Ag3 Hg1 in Amm2, no. 38, (100) slab, slab: large; BEEF-vdW, on RPBE's structures (remark: relaxed again to a volume 8% larger than its try's); E_ads(S) from BEEF-vdW -0.23 eV